Computed values

CoAl in Pm-3m, interstitial S, under 1 bar each of H2S and H2, if no compound forms / r2SCAN (remark: not checked against measurements; run without spin, though r2SCAN would give the crystal moments; the small cell strains the interstitial, raising its energy) / log10 of the solubility in S atoms per host atom (100 °C) -86.1 / log10 of the solubility in S atoms per host atom (400 °C) -48.7 / log10 of the solubility in S atoms per host atom (800 °C) -31.3